| Compound | Symmetry | Case | Theory | Remark | Result |
|---|---|---|---|---|---|
| methylated amorphous SiO₂ with 2.8 Si-CH₃/nm² and 1.4 OH/nm² (model of SiOCH) | - | reaction AsH3 → AsH2* + H* (with the H going to the surface's O, opening one of the surface's Si-O bonds), surface cell area 1.45 nm², p = 10 Pa | transition-state theory on optB88-vdW//r2SCAN+rVV10 | r2SCAN+rVV10 missed its lab check on sticking probabilities; a lower path may exist; one patch of a glass that a learned potential made; the product can fall back, so it assumes a further step that takes 1 s; the slab may have a lower form; with estimated vibrations | lg(r_net / s⁻¹) per site, competing pathways excluded, T = 150 °C -29.5; lg(r_net / s⁻¹) per site, competing pathways excluded, T = 250 °C -26.4; lg(r_net / s⁻¹) per site, competing pathways excluded, T = 350 °C -24.3; lg(r_net / s⁻¹) per site, competing pathways excluded, T = 450 °C -22.8 |
| monoclinic HfO₂ | No. 14 | F_O–N_O pair, global-minimum configuration found for each charge state | DD-r2SCAN | the pair may not be bound; the supercell may bias an open shell's anisotropy; not checked against measurements | lowest diagonal component of the elastic dipole tensor in its principal axes, for charge state +3 and a Fermi level at the valence band edge (positive if it swells the crystal) -2.8 eV; second-largest principal value of the elastic dipole tensor P_ij at q = +3 with the Fermi level at the valence band edge (positive sign for expansion) 9.6 eV; largest eigenvalue of the defect force-dipole tensor at charge +3, with the Fermi level at the valence band edge (positive when the defect expands the lattice) 12.5 eV |
| amorphous In-Zn-O with In:Zn = 1:2 | - | O atom (bonded to 1 In and 3 Zn; 2.86 Å from the defect) at an O vacancy (charge 0; the missing O was bonded to 1 In and 3 Zn; nearest metals In at 1.3 Å, Zn at 1.7 Å, Zn at 2.4 Å, Zn at 2.6 Å and Zn at 3.5 Å) | r2SCAN | not checked against measurements; a learned potential made the glass; with the core hole its sign may differ | initial-state contribution to the O 1s binding energy shift from the average over O atoms in the defect-free film 0.23 eV; initial-state O 1s core-level binding energy shift relative to the same atom in the defect-free structure 0.18 eV |
| product complex of the gas-phase reaction WF6 + Si(OH)(OSiH3)3 → W(OSi(OSiH3)3)F5 + HF | - | singlet; second reactant: a molecular model of a lone silanol; surface modeled: silica | r2SCAN-D4//ωB97X-D3(BJ) | not checked against measurements | enthalpy minus the summed enthalpies of the isolated reactants, all at 298 K -37.1 kJ mol⁻¹ |
| reactant complex of the gas-phase abstraction Ir(MeCp)(chd) + Cl → Ir(cyclo[C(CH2)CHCHCHCH])(chd) + HCl | - | doublet; chd: 1,3-cyclohexadiene | ωB97X-D3(BJ) | - | ΔS(298 K, 1 bar) relative to separated reactants -117.5 J/(mol K); bond length d_Ir–Cl of the additional bond between the two reacting species 2.46 Å; MBO of the extra Ir–Cl bond between the two reactants 0.69; sum of Hirshfeld charges on the atoms of the first reactant 0.33 e; spin density summed over the first reactant's atoms 0.88 |
| Cu(CH₃) adsorbed on the Al-terminated θ-CuAl₂(001) surface | - | - | r2SCAN+rVV10//rev-vdW-DF2 | the same calculation in rev-vdW-DF2 missed its lab check | E_f [reference phases: Cu(s), CH₄(g), H₂(g)] 0.85 eV |
| bare W(110) | - | reaction SiMe2(C2H4CF3)(NMe2) → C7H15F3NSi* + H* (by C-H scission; SiMe2(C2H4CF3)(NMe2) = (dimethylamino)dimethyl(3,3,3-trifluoropropyl)silane), 1.13 nm² cell | RPBE//r2SCAN+rVV10 | not checked against measurements | reaction energy before product desorption, relative to the separated reactants, with the surface annealed -0.02 eV |
| clean (001) face of TiSi₂ in the C54 structure | - | F atom (bonded to Si; one of 2 alike) of intact adsorbed SiF4, adsorbate coverage of 0.64 per nm² | PBEsol ΔSCF on r2SCAN+rVV10 geometries | not checked against measurements; the thin slab distorts; the surface is metastable, as it has a lower form; a bond of the surface opens | F 1s binding energy shift relative to F bonded to Si in gas-phase SiF₄ (work function of the adsorbate-free surface added) -4.29 eV |
| layered hexagonal AlN co-doped with 8.33 cat% Zn and 8.33 cat% Zr, held flat | - | fully relaxed, single Al₄₀Zn₄Zr₄N₄₈ SQS | r2SCAN+rVV10 | - | effective coordination number of N 4.4; average first-shell bond length of N 1.966 Å |
| amorphous InGaZnO4 | - | O atom (of a hydroxyl; neighbours Zn at 2.01 Å (which has 4 O), Zn at 2.02 Å (5 O), In at 2.17 Å (6 O); H at 1.002 Å; 1.0 Å from the defect) at an O vacancy holding two H (charge +2; as one H on metal and a hydroxyl; the missing O was bonded to 1 In, 1 Ga and 1 Zn; nearest metals Ga at 1.8 Å, In at 2.4 Å, Zn at 2.5 Å, Zn at 3.0 Å and Ga at 3.6 Å) | LAK on r2SCAN geometries | such values missed their lab check; a learned potential made the glass | oxygen-17 quadrupolar coupling C_Q -4.70 MHz; EFG asymmetry parameter η 0.30 |
| thermal ALD of rhodium films on Rh(111) from Rh(CH₂CHCH₂)₃, with HCHO as the second reactant | - | doses: 10 Pa for 2 s then 100 Pa for 10 s, with 5 s purges | a mean-field microkinetic model on rev-vdW-DF2 (worse than guessing on published processes) | this model missed its lab check; the model has no sink for the precursor's carbon, so any that stays limits growth; no growth of Rh, with solid C favoured; that may be false, as this functional puts deposition too far uphill | net Rh deposition per ALD cycle at 100 °C 0.00 atoms/nm²; net Rh deposition per ALD cycle at 200 °C 0.12 atoms/nm² |
| the aqueous cleavage of the Si-N bond of Si(OH)2-NH in the ring Si(OH)2NH(SiH2NH)3 (a cluster model of silicon nitride) by OH⁻ | - | 3 further explicit waters, etchant at 1 mol/L, associative path | LC-ωPBE-D3(BJ)/SMD//B3LYP-D4 | this method missed its lab check; the change with temperature is unreliable; ωB97M-V's Si-N barriers are far below those from measured etch rates | log10 of the per-bond transition state theory rate in s⁻¹ at 80 °C in 1 M etchant 2.0 |
| amorphous MoO3 with 4.1 OH per nm² (a model of molybdenum's native oxide) | - | reaction O-H* + MoCl5 → O-MoCl4* + HCl at a full inhibitor layer of 3-hexyne (bound by hexyne + H* → C6H11*; 2.7 per nm²), 1.46 nm² cell | rev-vdW-DF2//r2SCAN+rVV10 | not checked against measurements; one patch of a glass that a learned potential made; the separated products may be too high | energy of the separated products relative to the separated reactants 0.40 eV |
| CNH2 adsorbed on Mo(110) | - | - | rev-vdW-DF2 | - | shortest adsorbate-to-substrate C–Mo bond distance 2.04 Å; shortest adsorbate-to-substrate N–Mo bond distance 2.30 Å; r(C–N) within the adsorbate 1.41 Å; r(N–H) within the adsorbate 1.02 Å |
| bare (0001) surface of α-Al₂O₃ | - | surface Al atom (bonded to 3 O, and to 2 Cl of the adsorbate; 0.5 Å above the adsorbate-free surface's top heavy atom) beside reacted Si2Cl6 (split into Cl5Si2 (on Al and O) and Cl (on Al)), adsorbate coverage of 0.73 per nm² | r2SCAN on r2SCAN+rVV10 geometries | other products may be lower | ground-state Bader charge of Al 2.47 e; Bader charge on Al in the core-hole state, including the charge of the hole 2.80 e |
| hexagonal GaN | - | point defect Cr_Ga, net spin moment: 3 μB for charge 0, 4 μB for charge -1 | HSE06 | such energies were too low in their lab check | vertical optical transition energy for electron ionization at q = -1 0.92 eV; classical (Franck-Condon) emission energy for radiative hole capture at charge -1 2.29 eV |
| isolated neutral Rb–Ag diatomic system | - | lowest state found, referenced to the free atoms | scalar-relativistic Hartree-Fock | not checked against measurements | interaction energy ΔE_int at 1.3 Å 56.57 eV; interaction energy ΔE_int at 1.4 Å 38.34 eV; interaction energy ΔE_int at 1.5 Å 26.28 eV; interaction energy ΔE_int at 1.6 Å 18.21 eV; interaction energy ΔE_int at 1.8 Å 9.032 eV; interaction energy ΔE_int at 2 Å 4.656 eV |
| cubic BAs | No. 216 | point defect C_As, charge state -1 | PBEsol | from a small supercell, whose images affect the defect strongly | isotropic on-site force constant of C 19.0 eV/Å² |
| wurtzite ZnO | - | point defect Ru_Zn, charge +2, atom: Zn with 3 O at 1.90 to 1.91 Å, 5.3 Å from the defect | r2SCAN ΔSCF | such values missed their lab check, which had only other elements | Zn 2p core-level shift (CLS) referenced to the ideal bulk crystal 1.41 eV; Zn 2p initial-state CLS vs. defect-free bulk 1.56 eV; final-state term of the Zn 2p CLS (referenced to the defect-free bulk) -0.15 eV |
| Si–N bond cleavage in Si(NHSiH₃)₃-NH₂ (a silicon nitride cluster model) by OH⁻ with N(CH₃)₄⁺ in aqueous solution | - | associative mechanism, 3 additional explicit waters, preformed etchant complex at 1 mol/L | ωB97M-V/SMD//B3LYP-D4 | this method missed its lab check; ωB97M-V's Si-N barriers are far below those from measured etch rates | contribution of the gas-phase electronic energy to Δ‡G at T = 25 °C -47.9 kJ mol⁻¹; continuum solvation contribution to ΔG‡ at 25 °C 22.5 kJ mol⁻¹; ZPE part of the Gibbs barrier (25 °C) 12.9 kJ mol⁻¹; thermal contribution to the activation enthalpy (excluding zero-point energy) at 25 °C -3.1 kJ mol⁻¹; contribution of the entropy of activation to ΔG‡ at 25 °C (−TΔS‡) 64.9 kJ mol⁻¹ |
| a-SiC:H (42 at.% H, Si₄₀C₄₄H₆₀) | - | reaction Si-H + HCl → Si-Cl + H2 of one molecule with one Si-H bond, for a single site chosen for its low-energy transition state, bond length 1.49 Å, the Si under attack bound to 1 H and 3 C and the departing H to 1 Si | r2SCAN+rVV10 | the glass is a bond-switching model | calculated E_g(Γ) before the molecule arrives 2.92 eV; calculated Γ–Γ gap of the periodic cell at the reactant-complex geometry 2.93 eV; calculated E_LUMO − E_HOMO at Γ for the TS cell 2.77 eV; calculated Γ–Γ gap of the periodic cell in the product configuration 2.91 eV |
| TiN | No. 225 | point defect Sᵢ, kick-out configuration with S on the N site, in equilibrium with 1 bar S₂, provided no compound precipitates | r2SCAN+rVV10 on rescaled r2SCAN geometries | not checked against measurements; the small cell strains the interstitial, raising its energy | base-10 logarithm of the solid solubility of sulfur at 100 °C in atoms per matrix atom -95.1; base-10 logarithm of the solid solubility of sulfur at 400 °C in atoms per matrix atom -54.7; base-10 logarithm of the solid solubility of sulfur at 800 °C in atoms per matrix atom -35.9 |
| a-InGaZnO (In:Ga:Zn = 3:1:1) | - | O atom (bonded to 4 In at 2.14 to 2.20 Å), melt-quench model no. 2, without defects | r2SCAN | such values missed their lab check; a learned potential made the glass; the sign means little, as η is near 1 | oxygen-17 quadrupolar coupling C_Q -1.80 MHz; EFG asymmetry parameter η 0.94 |
| a regular In-O bond near the interface of amorphous SiO2 on amorphous InGaZnO4 (model 2) | - | 0.4 Å into the amorphous SiO2 from interface 1, total charge 0, reaction: In-O + NH3 → In-NH2 + H-O | RPBE + transition-state theory with a kT/h prefactor | one path at one site in one model; the bonds that change differ from those named; may include a change elsewhere in the stack; not checked against measurements | log10 of the zero-point-energy-corrected forward reaction frequency in Hz (s⁻¹) at 125 °C -23.6; log10 of the zero-point-energy-corrected forward reaction frequency in Hz (s⁻¹) at 400 °C -8.5; base-10 logarithm of the reverse rate constant (s⁻¹) including zero-point energy at 125 °C 7.5; base-10 logarithm of the reverse rate constant (s⁻¹) including zero-point energy at 400 °C 9.9 |
| gas-phase dissociation LaEtCl2⁺ → LaCl2 + C2H5⁺ | - | - | ωB97M-V//ωB97X-D3(BJ) | not checked against measurements | energy change on dissociation at 0 K 3.19 eV |
| formation of RuH₂(CH₂CHCH₂)₂ from Ru(CH₂CHCH₂)₂ and H₂ by gas-phase oxidative addition | - | - | PBE0-D3(BJ)//ωB97X-D3(BJ) | the same calculation in ωB97M-V missed its lab check on activation energies | TS enthalpy at 298 K relative to separated reactants (singlet pathway, step 2 of 2) -70.9 kJ mol⁻¹ |
| β-Si3N4 | P63/m | interstitial Fe, in the lowest form on its migration path | PBEsol | the supercell may bias an open shell's anisotropy; not checked against measurements | lowest diagonal component of the elastic dipole tensor in its principal axes, for charge state +1 and a Fermi level at the valence band edge (positive if it swells the crystal) 0.7 eV; second-largest principal value of the elastic dipole tensor P_ij at q = +1 with the Fermi level at the valence band edge (positive sign for expansion) 0.7 eV; largest eigenvalue of the defect force-dipole tensor at charge +1, with the Fermi level at the valence band edge (positive when the defect expands the lattice) 4.8 eV |
| zinc-blende SiGe | - | Mgᵢ migration, an ordered alloy, path: the lowest for long-range travel, charge +2 | r2SCAN | not checked against measurements | lowest principal component of the activation elastic dipole tensor, transition state minus the orientation average of the ground state (positive if the crystal expands) -1.3 eV; ΔP_2 (ΔP_1 ≤ ΔP_2 ≤ ΔP_3), principal values of the saddle-point elastic dipole minus the orientation-averaged ground-state dipole, positive = expansive 4.7 eV; max. principal value of the migration dipole tensor, transition state minus orientational average of the ground state (> 0 for expansion) 4.7 eV |
| oxidative attack of H₂O₂ on the Si–Si bond of the SiGe model cluster Si(GeH₃)₂(OH)-SiH₃ in aqueous solution | - | 3 additional explicit water molecules, 1 M etchant, stepwise oxidation | ωB97M-V/C-PCM//B3LYP-D4 | this method missed its lab check; the change with temperature is unreliable | log10 of the per-bond transition state theory rate in s⁻¹ at 80 °C in 1 M etchant -5.7 |
| isolated gold atom on a free-standing hexagonal BN monolayer with a single nitrogen vacancy | - | adsorption site on approach from below | r2SCAN+rVV10 | - | Au Bader charge -0.55 e; m_Hirshfeld(Au) 0.00 μ_B; total spin moment of the cell 0 μ_B; shortest Au–B interatomic distance 2.07 Å |
| reaction SiClBr₂(g) + e⁻ → SiClBr(g) + Br⁻(g) | - | - | PBE0-D3(BJ)//ωB97X-D3(BJ) | not checked against measurements | thermochemical threshold at 0 K -0.92 eV |
| 4H-SiC | - | N_C–V_Si pair, 4H polytype, charge 0, spin 3/2, on the hexagonal site of C and the quasi-cubic site of Si, about Cs symmetry, nucleus: C with 3 Si at 1.84 Å, with the most spin, mean of 3 alike | r2SCAN on HSE06 geometries | a state with opposed spins is lower; not HSE06's ground state; in a test radical the isotropic part was over 25% off the all-electron value | ¹³C Fermi contact term a 52.4 MHz; anisotropic ¹³C HFC A_aniso (A∥ = A_iso + 2A_aniso) 21.5 MHz |